Computed values

- Ni2Ag2In5Bi [P3m1], at 1 GPa: PET-OMat-S (machine-learned potential) volume 21 Å³/atom
- Rb3SbTe4 [I-43m, #217]: BEEF-vdW volume 46 Å³/atom
- PdO2F5 [P1]: rev-vdW-DF2 volume 13 Å³/atom
- Bi4Te3S3 [Cm, #8]: rev-vdW-DF2 volume 31 Å³/atom
- stannite SnCdCu2S4: AM05 volume 21 Å³/atom
- Ni3O8 [R-3, #148]: r2SCAN volume 9 Å³/atom
- Al6AgNiRu2 [Amm2, #38]: HISS volume 14 Å³/atom
- Cu5Ta3 [P4/mmm, #123]: r2SCAN volume 14 Å³/atom
- H8P2ClF [F-43m, #216]: PBEsol volume 10 Å³/atom
- PtPd2Al [P4/mmm]: r2SCAN volume 15 Å³/atom
- Pb2STe [R-3m, #166]: r2SCAN volume 31 Å³/atom
- GaAlP2Te4Se4 [P1, #1], under uniaxial strain of +1% in the [100] direction: r2SCAN volume 31 Å³/atom